First-principles data

monoclinic YSb3S6 in P21/m was studied in r2SCAN+SOC, where its spin splitting ΔEVB equals 0.00 meV, its VB spin-splitting coefficient α equals 0.00 eV Å, its spin splitting ΔCB equals 0.00 meV and its spin-splitting coefficient α for conduction electrons equals 0.00 eV Å.

Within r2SCAN meta-GGA, rhombohedral La2NiRh3 in R-3m is found to have a shortest Ni–Rh distance of 2.62 Å and a shortest La–Rh distance of 3.01 Å.